{"formula": "Sn3Se4TeS", "sg": "Cm", "xc": "r2SCAN+rVV10", "remark": "doubtful", "conduction-band effective mass [m₀]": 0.31}
{"formula": "BaCaAs2", "sg": "P-6m2", "xc": "mBJ", "conduction-band effective mass [m₀]": 0.27}
{"formula": "ZnNiO2", "sg": "Pmmm", "xc": "r2SCAN meta-GGA", "conduction-band effective mass [m₀]": 0.26}
{"formula": "Hf2S3Se", "sg": "C2/m", "xc": "r2SCAN+D3(BJ)-ATM", "remark": "doubtful", "conduction-band effective mass [m₀]": 0.48}